Computed values

* TiVO3 (space group R3c): r2SCAN+U shifted to the HSE06 gap n(E ⊥ c) at 589 nm 3.54, RI at 589 nm (along c) 3.19
* C18H10Cl2N4O4 (space group P-1): r2SCAN+rVV10 shifted to the HSE06 gap index of refraction at 40° to the a-axis for a wavelength of 589 nm 1.67, RI at 589 nm (47° from the c axis) 1.87, index of refraction at 26° to the b-axis for a wavelength of 589 nm 2.01
* RbAgTiF6 (space group P312): r2SCAN shifted to the HSE06 gap n(E ⊥ c) at 589 nm 1.52, RI at 589 nm (along c) 1.48
* MgNiGe2O6 (space group C2/c): r2SCAN+U shifted to the HSE06 gap RI at 589 nm (33° from the c axis) 1.84, b-axis refractive index at 589 nm 1.86, index of refraction at 44° to the a-axis for a wavelength of 589 nm 1.87
* Na5H7Se4O18 (space group P-1): r2SCAN shifted to the HSE06 gap index of refraction at 45° to the a-axis for a wavelength of 589 nm 1.60, index of refraction at 38° to the b-axis for a wavelength of 589 nm 1.62, RI at 589 nm (8° from the c axis) 1.63
* FrMgFeF6 (space group Imma): r2SCAN+U shifted to the HSE06 gap RI at 589 nm (along a) 1.53, b-axis refractive index at 589 nm 1.52, RI at 589 nm (along c) 1.53
* C7H7N3O (space group P21/c): r2SCAN+rVV10 shifted to the HSE06 gap index of refraction at 21° to the a-axis for a wavelength of 589 nm 1.54, RI at 589 nm (25° from the c axis) 2.02, b-axis refractive index at 589 nm 2.02
* Na6Si2Se7 (space group C2/c): r2SCAN+rVV10 shifted to the HSE06 gap index of refraction at 35° to the a-axis for a wavelength of 589 nm 2.22, b-axis refractive index at 589 nm 2.23, RI at 589 nm (20° from the c axis) 2.24
* KCaBeCl5 (space group C2/c): r2SCAN+rVV10 shifted to the HSE06 gap refractive index at 589 nm nearly parallel to a* 1.64, RI at 589 nm (4° from the c axis) 1.65, b-axis refractive index at 589 nm 1.65
* ScNbSi2O8 (space group I-4m2): r2SCAN shifted to the HSE06 gap n(E ⊥ c) at 589 nm 2.02, RI at 589 nm (along c) 2.09
* TaCu3Po2Se2 (space group Cmm2): r2SCAN shifted to the HSE06 gap + SOC RI at 589 nm (along a) 4.01, b-axis refractive index at 589 nm 3.56, RI at 589 nm (along c) 3.58
* Na3BaSr2As2P (space group Amm2): r2SCAN+rVV10 shifted to the HSE06 gap RI at 589 nm (along a) 3.30, b-axis refractive index at 589 nm 3.43, RI at 589 nm (along c) 3.39
* PtSiS (space group Pca21): r2SCAN shifted to the HSE06 gap RI at 589 nm (along a) 4.23, b-axis refractive index at 589 nm 4.26, RI at 589 nm (along c) 4.21
* K2BeTe2 (space group Ibam): r2SCAN+rVV10 shifted to the HSE06 gap RI at 589 nm (along a) 2.22, b-axis refractive index at 589 nm 2.25, RI at 589 nm (along c) 2.35
* LaTaO4 (space group Pbca): r2SCAN shifted to the HSE06 gap RI at 589 nm (along a) 2.12, b-axis refractive index at 589 nm 2.17, RI at 589 nm (along c) 2.15
* C19H15NO4 (space group P-1): r2SCAN+rVV10 shifted to the HSE06 gap index of refraction at 30° to the b-axis for a wavelength of 589 nm 1.57, refractive index at 589 nm nearly parallel to a* 1.98, RI at 589 nm (29° from the c axis) 2.04
* Cs2Mg2S3 (space group C2/m): r2SCAN+rVV10 shifted to the HSE06 gap refractive index at 589 nm nearly parallel to a* 1.99, b-axis refractive index at 589 nm 1.99, RI at 589 nm (7° from the c axis) 2.01
* Ba2SrSc2O6 (space group I4/mmm): r2SCAN shifted to the HSE06 gap n(E ⊥ c) at 589 nm 1.97, RI at 589 nm (along c) 2.00
* Tl2PuO2Cl4 (space group C2/m): r2SCAN+rVV10 shifted to the HSE06 gap index of refraction at 37° to the a-axis for a wavelength of 589 nm 2.12, b-axis refractive index at 589 nm 2.24, RI at 589 nm (31° from the c axis) 2.26
* RaPb2(CO3)2F2 (space group R-3m): r2SCAN shifted to the HSE06 gap + SOC n(E ⊥ c) at 589 nm 2.05, RI at 589 nm (along c) 1.83
* RbNaZn3O4 (space group Cm): r2SCAN shifted to the HSE06 gap index of refraction at 56° to the a-axis for a wavelength of 589 nm 1.87, b-axis refractive index at 589 nm 1.92, RI at 589 nm (13° from the c axis) 1.92
* InGaTe3 (space group Cc): r2SCAN+rVV10 shifted to the HSE06 gap RI at 589 nm (34° from the c axis) 3.70, b-axis refractive index at 589 nm 3.67, index of refraction at 54° to the a-axis for a wavelength of 589 nm 4.04
* MgV4O8F4 (space group P1): r2SCAN+U shifted to the HSE06 gap index of refraction at 53° to the b-axis for a wavelength of 589 nm 2.02, index of refraction at 45° to the b-axis for a wavelength of 589 nm 2.12, RI at 589 nm (20° from the c axis) 2.30
* PbNdInCl6 (space group P-31c): r2SCAN+rVV10 shifted to the HSE06 gap n(E ⊥ c) at 589 nm 1.99, RI at 589 nm (along c) 1.94
* K5Te3 (space group I4/m): r2SCAN+rVV10 shifted to the HSE06 gap n(E ⊥ c) at 589 nm 2.09, RI at 589 nm (along c) 2.59
* Na2PuO4 (space group Pbam): r2SCAN shifted to the HSE06 gap RI at 589 nm (along a) 1.89, b-axis refractive index at 589 nm 2.06, RI at 589 nm (along c) 3.37
* La2NiIrO6 (space group P-1): r2SCAN+U shifted to the HSE06 gap RI at 589 nm (47° from the c axis) 2.14, index of refraction at 61° to the b-axis for a wavelength of 589 nm 2.39, index of refraction at 28° to the a-axis for a wavelength of 589 nm 2.54
* CuSbS2 (space group Pnma): r2SCAN+rVV10 shifted to the HSE06 gap RI at 589 nm (along a) 4.65, b-axis refractive index at 589 nm 4.89, RI at 589 nm (along c) 4.12
* ThCN (space group C2/m): r2SCAN shifted to the HSE06 gap b-axis refractive index at 589 nm 2.55, index of refraction at 26° to the a-axis for a wavelength of 589 nm 2.56, RI at 589 nm (21° from the c axis) 2.78
* Na2BaU2O7 (space group I4/mmm): r2SCAN+U shifted to the HSE06 gap n(E ⊥ c) at 589 nm 1.97, RI at 589 nm (along c) 2.01
* As2OS2 (space group P-1): r2SCAN+rVV10 shifted to the HSE06 gap RI at 589 nm (24° from the c axis) 2.72, index of refraction at 50° to the a-axis for a wavelength of 589 nm 2.91, index of refraction at 9° to the b-axis for a wavelength of 589 nm 3.04
* Na2PmHoSe4 (space group P2/m): r2SCAN+rVV10 shifted to the HSE06 gap RI (λ = 589 nm, ⊥ ab plane) 2.43, b-axis refractive index at 589 nm 2.62, RI at 589 nm (along a) 2.62